## hexagonal Nb₃AsTe₃ (space group P6₃/m, #176)
DFT (r2SCAN) results
interband ε2 (0.5 eV): 32
interband ε2 (0.75 eV): 24
interband ε2 (1 eV): 19
interband ε2 (1.25 eV): 21
interband ε2 (1.5 eV): 21
interband ε2 (2 eV): 11

## triclinic Cu₂Mn₃V(PO₄)₆ (space group P1, #1)
r2SCAN+U results
formation energy: -2.2 eV/atom

## trigonal Sr₃CuFe₂O₉ (space group P3̄m1, #164)
r2SCAN+U results
unscreened plasma energy of free electrons: 3.52 eV
lowest plasmon: 4.64 eV
width of clear window above plasmon: 0.00 eV
sunlight absorbed by an opaque piece: 60 %
daylight through a 10 nm film: 66 %
width of hyperbolic range: 0.00 eV

## tetragonal BaCuAsF (space group P4/nmm, #129)
DFT (r2SCAN) results
electrons per atom (filled shells, Ba 5p): 6.0
band centre from the Fermi level (filled shells, Ba 5p): -13.11 eV
electrons per atom (filled shells, Cu 3d): 9.7
band centre from the Fermi level (filled shells, Cu 3d): -3.10 eV
electrons per atom (filled shells, As 4s): 1.8
band centre from the Fermi level (filled shells, As 4s): -10.89 eV

## La3Al11 (space group Immm)
DFT (r2SCAN) results
resistivity times mean free path along worst axis: 28.1 ×10⁻¹⁶ Ω m²

## monoclinic Ni₂V₈O₁₅ (space group C2/c, #15)
hybrid DFT (HSE06) results
calculated band gap: 0.9 eV

## monoclinic Tl₂AgNp₃S₈ (space group Cm, #8)
r2SCAN+rVV10 results
volume: 28 Å³/atom

## Rb3EuF6 (space group R-3m)
DFT (r2SCAN) results
volume: 23 Å³/atom

## BaRh2Zn3 (space group Cmcm)
DFT (r2SCAN) results
volume: 19 Å³/atom

## Na5MnS4 (space group Pmmn)
DFT (r2SCAN) results
hole mass (along a): 0.87 m_e
hole mass (along b): 3.9 m_e
hole mass (along c): 23 m_e

## rhombohedral gadolinium oxide (space group R3̄c, #167)
DFT (r2SCAN) results
gap slope with pressure: -3.2 meV/GPa
calculated gap slope with log volume: 0.41 eV
calculated least direct gap slope with log volume: 0.08 eV
log moment slope with log volume: 0.02
hydrostatic bulk modulus: 131 GPa
experimental value: Gd2O3 (C-type cubic, Ia-3): bulk modulus = 134 GPa (B0' fixed at 4)

## triclinic C₁₃H₁₀O₅ (space group P1̄, #2)
r2SCAN+rVV10 results
distance to the next valence band: 0.00 eV